Q: What does r2SCAN+rVV10 give for Cs2HgSnS4 (P21/c)?
A: The V/N is 32.8 Å^3/atom.

Task: estimate the r²SCAN result for Ti4Co7Ge4 (P-43m).
Answer: V/N 12.7 Å^3/atom

Q: What does PBEsol give for YNb₃O₆ (Cm)?
A: The V/N is 12.6 Å^3/atom.

Task: estimate the r2SCAN+rVV10 result for KSr₂ScCu₂Zn₂ (P6̄m2).
Answer: weighted surface energy γ̄ (Wulff shape) 0.50 J/m^2, Wulff area fraction of the main facet family 52 %, flatness of the crystal's equilibrium form 2.7, elongation of the Wulff shape 1, ECS sphericity 0.80 and E_f of a 5 nm nanoparticle -0.026 eV atom⁻¹

Task: estimate the r²SCAN result for Mn₃Pt₅ (Cmmm).
Answer: formation energy from the elements -0.64 eV atom⁻¹

Task: estimate the r²SCAN result for Ni₂PtGa (Cmcm).
Answer: incompressibility 205 GPa

Q: What does r²SCAN give for Pt₄Ge₈P (Pm3̄m)?
A: The mass density is 9.94 g/cm^3, the cohesive energy per atom is 4.38 eV atom⁻¹ and the N(EF) is 0.467 per eV per atom.

Q: What does r²SCAN give for CrReB₄ (Pmma)?
A: The mass density is 9.05 g/cm^3, the decomposition energy ΔEd (compound minus competing phases) is 72 meV atom⁻¹, the cohesive energy per atom is 6.25 eV atom⁻¹ and the N(EF) is 0.29 per eV per atom.

Task: estimate the r2SCAN+U+rVV10 result for NiTc₂O₈ (P3̄m1) (remark: the magnetic order is undecided).
Answer: net spin moment 0.18 Bohr magnetons per atom

Task: estimate the r²SCAN result for Ta3Ni4Si2 (Cmcm).
Answer: net spin moment 0.31 Bohr magnetons per atom

Q: What does r2SCAN+rVV10 give for a (111)-oriented surface of TiRuTe (F4̄3m) (remark: may be polar)?
A: The surface energy σ is 1.86 J/m^2.

Q: What does r2SCAN+rVV10 give for cadmium cyanamide (R3̄m)?
A: The mass density is 4.86 g/cm^3, the decomposition energy ΔEd (compound minus competing phases) is -27 meV atom⁻¹ and the cohesive energy per atom is 4.70 eV atom⁻¹.

Task: estimate the r²SCAN result for (NH₄)₃KSn₄F₁₂ (P1).
Answer: STH binding energy 1.41 eV and single-particle level of the hole polaron measured from the VBM 3.21 eV

Q: What does PBEsol give for TiTa₃Si₂ (Cmmm)?
A: The formation energy from the elements is -0.65 eV atom⁻¹.

Task: estimate the r²SCAN result for Li₄Ca₃Si₂N₆ (C2/m).
Answer: incompressibility 107 GPa

Task: estimate the r2SCAN+rVV10 result for Pt₂Br₃F₅ (P2/c).
Answer: V/N 18.2 Å^3/atom

Task: estimate the r²SCAN result for Ni2Th7O12 (I4/mmm).
Answer: mass density 9.87 g/cm^3, decomposition energy ΔEd (compound minus competing phases) 84 meV atom⁻¹ and cohesive energy per atom 7.61 eV atom⁻¹

Task: estimate the r²SCAN result for a (0001)-oriented surface of Re₃Ir (P6₃/mmc).
Answer: surface energy σ 3.01 J/m^2

Task: estimate the r2SCAN+rVV10 result for a neutral Te vacancy in Sr4InAs3Te (Pbam) (Te-rich).
Answer: formation energy 4.39 eV

Q: What does r²SCAN give for Mo₃Co₂AsN (Fd3̄m)?
A: The net spin moment is 0.35 Bohr magnetons per atom.

Q: What does r²SCAN give for a (311)-oriented surface of Ni₂₀InSn₂B₆ (Fm3̄m) (non-spin-polarized)?
A: The work function is 4.76 eV.

Task: estimate the r²SCAN result for CaMg3(TeO3)4 (P-1).
Answer: mass density 5.26 g/cm^3, decomposition energy ΔEd (compound minus competing phases) 66 meV atom⁻¹ and cohesive energy per atom 4.42 eV atom⁻¹

Q: What does RPBE give for a (102)-oriented surface of Sc₂Ni₂SnTe (I4̄2d)?
A: The Ead of H using RPBE is -1.00 eV.

Q: What does r²SCAN give for a (201)-oriented surface of Hf₂OsSi₂ (P4/mbm)?
A: The surface energy σ is 2.21 J/m^2.

Q: What does r²SCAN give for Ba₄Zn₅As₄O₃ (Pmna)?
A: The elastic shear modulus is 34 GPa and the modulus of elasticity in tension is 86 GPa.

Task: estimate the r²SCAN result for SrZnGe (P6₃/mmc).
Answer: mass density 5.11 g/cm^3, decomposition energy ΔEd (compound minus competing phases) -82 meV atom⁻¹, cohesive energy per atom 3.01 eV atom⁻¹ and N(EF) 0.14 per eV per atom

Task: estimate the r²SCAN result for Ca3GeSi2O9 (P-1).
Answer: mass density 3.19 g/cm^3, decomposition energy ΔEd (compound minus competing phases) 10 meV atom⁻¹ and cohesive energy per atom 6.02 eV atom⁻¹

Q: What does r²SCAN give for Ni6GeP2 (P-62c)?
A: The calculated bandgap is 0.00 eV.

Task: estimate the r²SCAN result for Hf₂SnN₄ (Imma).
Answer: mass density 9.52 g/cm^3, decomposition energy ΔEd (compound minus competing phases) 119 meV atom⁻¹ and cohesive energy per atom 6.15 eV atom⁻¹

Task: estimate the r²SCAN result for La2MgNi2 (P4/mbm).
Answer: formation energy from the elements -0.25 eV atom⁻¹

Q: What does the study of a defect (r2SCAN, against HSE06's band edges) give for a P dopant on a S site (P_S) in Zn₄AlAsS₄ (I4̄)?
A: The E_f(defect) at EF = (EV + EC)/2 for the most favorable chemical potentials is 0.29 eV.

Task: estimate the r²SCAN result for a (114)-oriented surface of La₂AcNi₆B₆C₃ (I4/mmm) (non-spin-polarized).
Answer: surface energy σ 1.31 J/m^2